First-principles data

| crystal | system | theory | remark | lowest harmonic frequency in the band [cm^-1] | ω_harm (highest mode of the band) [cm^-1] |
|---|---|---|---|---|---|
| α-cristobalite SiO2(101) surface with 4.9 single silanol groups per nm² | band of the antisymmetric C-H stretch of CH3 bonded to N (the higher in wavenumber of 2 such; 2 modes per cell) at the reacting site after the step O-Mo(NMe2)3* → O-MoH(NMe2)2* + MeN=CH2 (earlier: Mo(NMe2)4 binds at O-H and loses NMe2 as HNMe2), 1.6 nm² per periodic cell | r2SCAN+rVV10 | such values missed their lab check in r2SCAN+rVV10; the product may have lower forms | 3122 | 3131 |